PET-MAD corrected by r²SCAN+rVV10, by classical dynamics at 300 K predicts that BaSc2O2 (I4/mmm) (temperature: 1200) has a linear thermal expansion at 300 K in dynamics under a potential corrected by DFT of 12.5 10⁻⁶/K.
PET-MAD corrected by r²SCAN, by classical dynamics at 300 K gives tantalum silicide (TaSi) (No. 71) (temperature: 1600) a linear thermal expansion at 300 K in dynamics under a potential corrected by DFT of 5.6 10⁻⁶/K.